DFT results

We ran HSE06-D3(BJ)//r2SCAN+rVV10 on the etch step (*Si)2(*SiF)Si• + ClF3(g) → (*Si)2(*SiF)SiF + ClF2(g) (the dangling bond taking F from ClF3) on Si(100)-(2×1), with one F on each dimer atom (1.18 nm² cell) (remark: this method missed its lab check on barriers; a structure isn't fully relaxed; no saddle was found; other bonds change too; semilocal DFT tends to lower or remove radicals' barriers) and found that its maximum energy climb along the path through desorption, from any state to a later one is 2.25 eV.

We ran HSE06-D3(BJ)//r2SCAN+rVV10 on the etch step (*O)2SiF2 + HF(g) + H2O(g) → (*O)SiF3 + *OH + H2O(g) (HF breaking the Si-O back bond, with H2O as the proton's relay) on amorphous SiO2 (4.1 OH/nm²) (initial bond lengths at one Si site: Si–F 1.58 and 1.58 Å, Si–O 1.59 and 1.61 Å, cell area 1.45 nm²) (remark: r2SCAN+rVV10 missed its lab check on barriers; a better way to the gas may need less; one patch of a glass that a learned potential made; one site of one small amorphous model; the reference surface relaxed to a lower form; the surface is metastable, as it has a lower form) and found that its maximum energy climb along the path through desorption, from any state to a later one is 0.90 eV.

When F out-diffusion at Si-terminated CoSi2(111) (weakest-bound of 2 F adatoms per supercell (4.0 atoms/nm²), from its preferred site 2.58 to 5.16 Å below the surface to its preferred subsurface site in the top 2.58 Å, others still adsorbed) is calculated with rev-vdW-DF2 (remark: not checked against measurements; the thin clean slab is slightly more stable with its upper planes slid; a whole plane shifted sideways, so it may depend on the slab's size; the saddle leads to a state with a displaced host atom), the E_a (overall, without ZPE) is 0.33 eV, the zero-point energy correction to the barrier is -0.01 eV and the attempt frequency ν_0 (T = 300 °C) is 5.5e+12 s⁻¹.

We ran RPBE on rescaled rev-vdW-DF2 geometries on inward transport of hydrogen atoms at the (110)-oriented molybdenum surface (weakest-bound atom of a 14.3 atoms/nm² H adlayer (8 per supercell), from its preferred adsorption site to its preferred subsurface site in the top 2.15 Å, others still adsorbed) (remark: not checked against measurements; the saddle leads to a state with another adatom moved) and found that its E_a (overall, without ZPE) is 1.14 eV.

We ran r2SCAN+rVV10 on the etch step *Ti + *OH + HF(g) → *Ti-F + H2O(g) (HF turning OH into H2O; once the site has reacted with 1 HF) on bare anatase TiO2(101) surface (surface unit cell of 1.16 nm²) (remark: not checked against measurements; a better way to the gas may need less; the barrier may be largely the molecule's release from another site) and found that its maximum energy climb along the path through desorption, from any state to a later one is 0.87 eV.

When the etch step *ReCl4 + *Cl → ReCl5(g) (the Re is an adatom, and takes Cl from the terrace) on Re(0001) with 5.7 Cl per nm² on its terrace (1.05 nm² cell) is calculated with r2SCAN+rVV10 (remark: not checked against measurements; the open-shell product is less sure; the saddle may be that of another motion), the maximum energy climb along the path through desorption, from any state to a later one is 4.62 eV.

When migration of the O atom deeper into tetragonal WSi2 at its Si-terminated (112) surface (weakest-bound atom of a 9.7 atoms/nm² O adlayer (8 per supercell), from its preferred adsorption site to its preferred subsurface site in the top 2.15 Å, others still adsorbed) is calculated with r2SCAN+rVV10 on rescaled rev-vdW-DF2 geometries (remark: not checked against measurements; the layer reconstructs the surface, and other reconstructions may be lower), the E_a (overall, without ZPE) is 2.11 eV.

We ran rev-vdW-DF2//r2SCAN+rVV10 on the etch step *IrBr2 + *Br → IrBr3(g) (the Ir is an adatom, and takes Br from the terrace) on Ir(111) with 3.9 Br per nm² on its terrace (1.02 nm² cell) (remark: not checked against measurements; a higher saddle may lie on the way; its electronic state is in doubt; the open-shell product is less sure; the saddle may be that of another motion) and found that its maximum energy climb along the path through desorption, from any state to a later one is 4.64 eV.

We ran HSE06-D3(BJ)//r2SCAN+rVV10 on the ligand transfer F* + HCl → Cl* + HF, which hands Cl to a top Zn atom (originally bonded to 4 F and 1 O) on (10-10) surface of fluorinated wurtzite-type ZnO, 11.9 F atoms/nm² (surface unit cell of 1.34 nm²) (remark: r2SCAN+rVV10 missed its lab check on barriers; includes a rearrangement after desorption; the surface is metastable, as it has a lower form) and found that its maximum energy climb along the path through desorption, from any state to a later one is 0.11 eV.

When the etch step *Ge + *OH + HF(g) → *Ge-F + H2O(g) (HF turning OH into H2O; once the site has reacted with 1 HF) on bare rutile-phase GeO2(110) slab (surface unit cell of 1.07 nm²) is calculated with r2SCAN+rVV10 (remark: not checked against measurements; a better way to the gas may need less; sensitive to the slab's thickness), the maximum energy climb along the path through desorption, from any state to a later one is 2.16 eV.

When the etch step *Hf + *OH + HBr(g) → *Hf-Br + H2O(g) (HBr turning OH into H2O; once the site has reacted with 1 HBr) on bare amorphous HfO2 (1.19 nm² cell) is calculated with r2SCAN+rVV10 (remark: not checked against measurements; a better way to the gas may need less; one patch of a glass that a learned potential made; the barrier may be largely the molecule's release from another site), the maximum energy climb along the path through desorption, from any state to a later one is 1.59 eV.

We ran r2SCAN+rVV10 on the etch step *WO2 + *Cl → WO2Cl(g) (the W is an adatom, and takes Cl from the terrace) on W(110) + 0.9 Cl nm⁻² (terrace) (surface unit cell of 1.13 nm²) (remark: not checked against measurements; a higher saddle may lie on the way; the open-shell product is less sure) and found that its maximum energy climb along the path through desorption, from any state to a later one is 6.26 eV.

When H diffusion toward the bulk at the Si-terminated NiSi2(111) surface (H coverage 9.8 nm⁻² (5 per cell), least strongly bound atom, lowest-energy subsurface site at depth ≤ 2.58 Å → lowest-energy site at depth 2.58–5.16 Å, others stay on the surface) is calculated with RPBE on rescaled rev-vdW-DF2 geometries (remark: not checked against measurements), the E_a (overall, without ZPE) is 0.44 eV.

When the ligand transfer F* + AlCl(CH3)2 → CH3* + AlFCl(CH3), which hands CH3 to a top Zr atom (originally bonded to 6 F; already with 2 CH3 in place of as many F) on ZrF4 (β polymorph), (100) surface (surface unit cell of 1.54 nm²) is calculated with rev-vdW-DF2//r2SCAN+rVV10 (remark: r2SCAN+rVV10 missed its lab check on barriers; a higher saddle may lie on the way; a lower path may exist; the barrier may be largely the molecule's release from another site; the ligand ends on another atom; the saddle may be that of another motion; this method's largest rise lies between other states), the maximum energy climb along the path through desorption, from any state to a later one is 2.46 eV.

When H out-diffusion at the Si-terminated tetragonal MoSi2(112) surface (1.2 H nm⁻², initial state: lowest-energy site 2.15–4.3 Å deep, final state: lowest-energy site ≤ 2.15 Å deep) is calculated with BEEF-vdW on rescaled rev-vdW-DF2 geometries (remark: not checked against measurements), the E_a (overall, without ZPE) is 0.07 eV.

We ran HSE06-D3(BJ)//r2SCAN+rVV10 with a ωB97M-V cluster correction on the reaction SiH3(g) + Cl* → SiH3Cl(g) (abstraction by a radical) at a surface Ge atom next to Si on Cl-covered Si(001)-2×1 (2.36 nm² cell) (remark: r2SCAN+rVV10 missed its lab check on barriers; no saddle was found) and found that its overall barrier height, largest energy difference between any state and a later, higher one, counting desorption is 0.31 eV.